First-principles data

| Compound | Space group | System | Theory | Remark | Result | measured |
|---|---|---|---|---|---|---|
| Ba2Cu3NdO6 | P4/mmm | - | DFT (r2SCAN) | 4f moments left out | magnetization M 0.00 μ_B/atom | - |
| CoLaSb2 | P4/nmm | (101)-oriented surface | DFT (r2SCAN) | - | work function φ 4.28 eV | - |
| trilithium borate | P21/c | - | r2SCAN+rVV10 | - | ΔEf -2.44 eV/atom | - |
| perovskite CrInO3 | - | - | r2SCAN+U | - | K0 213 GPa | - |
| VMn | Pm-3m | - | DFT (r2SCAN) | - | maximum local moment m_max 2.62 μ_B; magnetization 0.09 T; absolute DOS spin polarization at EF 6 % | - |
| colquiriite-type CaF6LiV | - | - | hybrid DFT (HSE06) | - | theoretical band gap Eg 3.74 eV | - |
| TaW3 | Immm | - | DFT (r2SCAN) | - | theoretical density 18.62 g/cc; formation energy ΔEcp relative to the most competing phases 5 meV/atom; atomization energy per atom 8.06 eV/atom; density of states at the Fermi energy 0.34 per eV per atom | - |
| disodium molybdate | Fd-3m | - | AFQMC on cohesion (against r2SCAN) | - | cohesive energy correction ΔE_coh from AFQMC 0.00 eV/atom | - |
| rock-salt strontium polonide | - | - | the RPA on a second structure type (on r2SCAN's orbitals) | - | relative energy of the zincblende structure in the random-phase approximation 356 meV/atom | - |
| FeK3O3 | C2/m | - | r2SCANh | - | ΔEf -1.66 eV/atom | - |
| CaMn4O12Tb3 | Pm | (121)-oriented surface | DFT (r2SCAN) | - | surface energy γ 1.28 J/m^2 | - |
| HfMoSb4 | Cm | - | r2SCANh | - | magnetization M 0.00 μ_B/atom | - |
| EuGaPt | Pnma | - | DFT (r2SCAN) | - | shear modulus G 21.7 GPa; modulus of elasticity 60 GPa | - |
| CaAg2Cd9 | I41/amd | (110) surface | DFT (r2SCAN) | - | surface energy γ 0.70 J/m^2 | - |
| CoLa3Si2 | Pnma | - | r2SCAN+DMFT at 600 K with a fixed double counting | - | relative DMFT spectral weight of the magnetic ions at the poorer gap edge (taken as 0 for no gap or a gap set by a wide band) 0.00 % | - |
| stibnite Sb2S3 | Pnma | - | r2SCAN+rVV10 | - | total (electronic + ionic) dielectric constant 68.0 | static permittivity = 15 (in the basal plane) |